Task: estimate the HSE06 result for Zn3Al (space group P4/mmm).
Answer: near-Fermi-level density of states (DOS, window half-width ≈ 0.4 eV) 0.273 states/eV per atom

Q: What does optB88-vdW give for a neutral Ag-site vacancy in silver bismuth antimonide (Ag4BiSb) (space group F-43m, no. 216) (supercell of 24 atoms)?
A: The near-Fermi-level density of states (DOS, window half-width ≈ 0.4 eV) is 0.405 states/eV per atom.

Q: What does LDA give for a substitutional C impurity at the B site in CrB-type manganese monoboride (x_C = 12.5%)?
A: The near-Fermi-level density of states (DOS, window half-width ≈ 0.4 eV) is 0.727 states/eV per atom, the spin polarization near the Fermi level is 21.78 %, the net μ_spin per cell is 12.35 Bohr magnetons and the maximum atom-resolved spin moment is 1.563 Bohr magnetons.

Task: estimate the PBEsol result for Sc4Te4Se (space group C2/m, no. 12).
Answer: near-Fermi-level density of states (DOS, window half-width ≈ 0.4 eV) 0.432 states/eV per atom

Task: estimate the PBEsol result for a neutral Fe-site vacancy (14-fold site) in Fe12B5Si (space group Immm, no. 71) (supercell of 36 atoms).
Answer: near-Fermi-level density of states (DOS, window half-width ≈ 0.4 eV) 1.060 states/eV per atom, spin polarization near the Fermi level -2.97 %, net μ_spin per cell 9.296 Bohr magnetons and maximum atom-resolved spin moment 1.448 Bohr magnetons

Task: estimate the HSE06 result for a substitutional Ag impurity at the Au site (next to 4 Al, 1 Au and 5 Mn) in Mn-Au-Al compound Mn2Au3Al (space group P4mm, no. 99) (1 out of 12).
Answer: near-Fermi-level density of states (DOS, window half-width ≈ 0.4 eV) 0.222 states/eV per atom, spin polarization near the Fermi level 4.95 %, net μ_spin per cell 35.71 Bohr magnetons and maximum atom-resolved spin moment 4.450 Bohr magnetons

Q: What does r2SCAN+SOC give for a neutral S-site vacancy (site 1 of 7) in W2Nb2S7Te (space group P1, no. 1) (supercell of 24 atoms)?
A: The near-Fermi-level density of states (DOS, window half-width ≈ 0.4 eV) is 0.336 states/eV per atom.

Task: estimate the SOGGA result for strontium copper oxide (SrCu2O3) (space group Pmmn, no. 59).
Answer: near-Fermi-level density of states (DOS, window half-width ≈ 0.4 eV) 0.300 states/eV per atom

Q: What does LDA give for Ti5VC2N4 (space group Cm)?
A: The near-Fermi-level density of states (DOS, window half-width ≈ 0.4 eV) is 0.390 states/eV per atom.

Q: What does vdW-DF2 give for a substitutional Cl impurity at the Se site (site 3 of 3) in Sb4Se3 (space group C2/m, no. 12) (1 out of 18)?
A: The near-Fermi-level density of states (DOS, window half-width ≈ 0.4 eV) is 0.224 states/eV per atom.

Task: estimate the r2SCAN+D4+SOC result for neutral Zn on the Ag site in Ag-Zn-Al compound Ag2Zn3Al2 (space group C2/m, no. 12) (supercell of 28 atoms).
Answer: near-Fermi-level density of states (DOS, window half-width ≈ 0.4 eV) 0.304 states/eV per atom

Q: What does HSE06 give for the Ca-Mg-Rh compound Ca2MgRh3 (space group P6_3/mmc, no. 194)?
A: The near-Fermi-level density of states (DOS, window half-width ≈ 0.4 eV) is 0.446 states/eV per atom.

Task: estimate the r2SCAN result for Bi substituting for Ru in BaSrRu2O6 (space group I-42m) (1 in 6).
Answer: near-Fermi-level density of states (DOS, window half-width ≈ 0.4 eV) 0.254 states/eV per atom, spin polarization near the Fermi level -64.93 %, net μ_spin per cell 11.06 Bohr magnetons and maximum atom-resolved spin moment 1.629 Bohr magnetons

Q: What does SOGGA11 give for neutral vanadium on the Pt site (site 1 of 4) in V-Fe-Pt compound VFe2Pt9 (space group P4/mmm, no. 123) (supercell of 48 atoms) (remark: doubtful)?
A: The near-Fermi-level density of states (DOS, window half-width ≈ 0.4 eV) is 1.137 states/eV per atom, the spin polarization near the Fermi level is -28.44 %, the net μ_spin per cell is 35.34 Bohr magnetons and the maximum atom-resolved spin moment is 3.276 Bohr magnetons.

Task: estimate the rev-vdW-DF2 result for yttrium rhodium boride (YRh4B4) (space group P4_2/nmc, no. 137).
Answer: near-Fermi-level density of states (DOS, window half-width ≈ 0.4 eV) 0.419 states/eV per atom

Q: What does r2SCAN+SOC give for the Hf-Zr-Zn-In compound Hf2Zr2Zn2In5 (space group Pm, no. 6)?
A: The near-Fermi-level density of states (DOS, window half-width ≈ 0.4 eV) is 0.378 states/eV per atom and the excess enthalpy over a mechanical mixture of P2/m Zr4Zn2In5 and P2/m Hf4Zn2In5 is 0.238 meV atom⁻¹.

Task: estimate the PBEsol result for a neutral Y-site vacancy in Y-Sc-Cu compound YScCu (space group P31m, no. 157) (supercell of 27 atoms).
Answer: near-Fermi-level density of states (DOS, window half-width ≈ 0.4 eV) 0.985 states/eV per atom

Q: What does PBEsol give for a substitutional Pt impurity at the Ge site in Heusler Co2FeGe (space group Fm-3m, no. 225) (1 out of 8)?
A: The near-Fermi-level density of states (DOS, window half-width ≈ 0.4 eV) is 0.923 states/eV per atom, the spin polarization near the Fermi level is -55.58 %, the net μ_spin per cell is 42.63 Bohr magnetons and the maximum atom-resolved spin moment is 2.832 Bohr magnetons.

Task: estimate the vdW-DF3-opt1 result for neutral Ta on the Ru site (site 3 of 3) in Ta-Nb-W-Ru compound Ta5NbW3Ru3 (space group Pm, no. 6) (supercell of 24 atoms).
Answer: near-Fermi-level density of states (DOS, window half-width ≈ 0.4 eV) 0.503 states/eV per atom

Q: What does r2SCAN give for a neutral S self-interstitial in La6GeAs3S2 (space group P-1, no. 2) (supercell of 36 atoms)?
A: The near-Fermi-level density of states (DOS, window half-width ≈ 0.4 eV) is 0.266 states/eV per atom.

Q: What does r2SCAN+rVV10 give for CSi4 (space group Imm2)?
A: The near-Fermi-level density of states (DOS, window half-width ≈ 0.4 eV) is 0.055 states/eV per atom.

Task: estimate the r2SCAN result for Co2Ni3Al5 (space group P4/mmm).
Answer: near-Fermi-level density of states (DOS, window half-width ≈ 0.4 eV) 0.496 states/eV per atom

Q: What does PBEsol give for Br substituting for Cl (6-fold site) in Li6FeCl8 (space group Fm-3m) (6.25% Br) (remark: doubtful: the average over energy may be far from the value at the Fermi level itself, and can even change the other way)?
A: The near-Fermi-level density of states (DOS, window half-width ≈ 0.4 eV) is 0.279 states/eV per atom.

Q: What does WC give for neutral Co on the Au site in Zr-Co-Au compound ZrCo4Au (space group F-43m, no. 216) (supercell of 24 atoms)?
A: The near-Fermi-level density of states (DOS, window half-width ≈ 0.4 eV) is 1.339 states/eV per atom, the spin polarization near the Fermi level is -67.42 %, the net μ_spin per cell is 21.61 Bohr magnetons and the maximum atom-resolved spin moment is 1.692 Bohr magnetons.